TiNbVW (F-43m), +0.75% biaxial strain in the (001) plane / vdW-DF3-opt2 / lowest ω_opt(Γ) (< 0 if imaginary): 160.1 1/cm